Computed values

| Crystal | Symmetry | Case | Method | Remark | Result |
|---|---|---|---|---|---|
| rhombohedral V₆Mo | #148 | (112̄0) slab, 5.6 Å thick layer | SCAN+rVV10 | doubtful: it includes the strain energy of another functional's geometry | γ_surf 3.4 J m-2 |
| orthorhombic Bi₂SeO₆ | #68 | (110) slab, 5.3 Å thick layer | HISS+SOC | - | computed direct band gap 4.590 eV |
| tetragonal PtNi₂Ga | #119 | (100) slab, 5.6 Å thick layer | TASK | - | electronic density of states near the Fermi level (within about 0.2 eV) 1.163 states/eV per atom |
| rhombohedral MgLa₂FeSe₃S₃ | #146 | - | MACE-MPA-0 (machine-learned potential) | - | cell volume per atom 22 A^3/atom |
| CdHg5STe5 | Cm | neutral Te vacancy (site 3 of 5), 36-atom cell, from the pure elements | r2SCAN | - | defect formation energy 1.5 eV |
| InGa₃Se₃S | - | neutral antisite Ga on the In sublattice (GaIn) in a sheet, 32-atom supercell | HSEsol | - | conduction band minimum below the vacuum level 3.8 eV |
| tetragonal Pb₂CdSnTe₄ | #99 | substitutional Cl on the Te site (ClTe) (next to 1 Cd, 1 Pb and 4 Sn), 1 out of 16 | PBEsol | - | substitution energy -0.5 eV |
| orthorhombic iron distannide (FeSn₂) | #69 | substitutional Pb on the Fe site (PbFe), 1 out of 12 | SOGGA | doubtful: it includes the strain energy of another functional's geometry | substitution energy 3.0 eV |